r2SCAN run on SnTiSe4, 2D sheet (remark: without LO-TO splitting) finished: maximum zone-center phonon frequency (no LO-TO splitting) = 276 1/cm
SevenNet-l3i5 (machine-learned potential) run on rhombohedral Au2C3I (R-3m) finished: lowest q = 0 optical phonon frequency ν_opt (minus sign if imaginary) = 77.87 1/cm